BaAl2Te4(100) [I422], 4.2 Å slab by HSE06 => calculated E_g^dir 2.974 eV
ZrSnSe2S2 [P2/m], isolated sheet, 1 monolayer by PBE+D3(BJ) (remark: doubtful) => WF 5.98 eV
CrMnTe2 [P4/mmm], (110) surface, 11.5 Å film by LDA => WF 4.44 eV
HfZrN2 [P4/mmm] by PBE => cell volume per atom 12.0 Å^3/atom
GaAl4As3Sb2 [Cm], Sn atom occupying a Sb lattice site (site 1 of 2), 1/6 substitution by HSE06 (remark: doubtful) => cell spin magnetic moment 0.000 Bohr magnetons, largest on-site spin moment 0.000 Bohr magnetons
SiO2, (0001)-cut slab, thickness ~7 Å, S replacing the outermost O atoms by PBE => electron affinity (EA) 4.36 eV
NaNCO [R3m], Li atom occupying a Na lattice site, 1/8 substitution by LDA => unit-cell edge length a 3.432 angstrom, c-axis length 14.85 angstrom, mean distance between the dopant and its 6 nearest neighbours 2.227 angstrom, atomic volume change ΔΩ/Ω_0 -3.001 %
Pd(001), 9.8 Å slab by PBE => WF 5.09 eV [experiment: Pd (Fm-3m): work function 5 eV (polycrystal, preferred literature value)]